Calculated properties

Ni$_{48}$Ag$_{13}$Ge$_{18}$ (P$\bar{3}$, no. 147) was studied in r²SCAN, where its formation energy equals -0.16 eV/atom.
TaMnCo$_{2}$ (Fm$\bar{3}$m, no. 225) was studied in r²SCAN, where its average formation energy E$_{f}$ for a vacancy set equals 2.29 eV.